Calculated properties

t-ZrO₂, Ru substituting for Zr (RuZr), site fraction 1/16
functional: vdW-DF-cx
remark: doubtful
calculated largest spacing between adjacent energy levels near the Fermi level: 1.146 eV
experiment: undoped ZrO2 (tetragonal, P42/nmc): band gap = 5.8 eV

PtBr2I2 [C2/m], Te substituting for Br, 1 in 10
functional: r2SCAN0
total spin magnetic moment of the cell: 1 Bohr magnetons
largest local magnetic moment (spin contribution): 0.649 Bohr magnetons